Calculated properties

[HSE03] rhombohedral Cs4MnNi3F12 (#166): calculated band gap = 4.75 eV
[DFT (PBE)] tetragonal germanium dioxide: calculated band gap = 1.62 eV; vs measured: optical gap 5.35 eV (rutile, direct-allowed transition)